amorphous indium-gallium oxide (2:1 In:Ga), In atom (with a share of the trapped electrons; neighbours O at 2.13, 2.16, 2.19, 2.35 and 2.37 Å; nearest metal In at 3.14 Å; 1.92 Å from the defect) at an O vacancy (charge 0; the missing O was bonded to 4 In; nearest metals In at 1.7 Å, In at 1.9 Å, In at 2.3 Å, In at 2.4 Å and Ga at 3.5 Å) | r2SCAN (remark: not checked against measurements; a learned potential made the glass; it may ionize in a larger cell; with the core hole its sign may differ) | ΔE_B(In 1s, initial state) with respect to the pristine-film In average: 0.26 eV | defect-induced initial-state shift in the In 1s binding energy of the same atom: 0.33 eV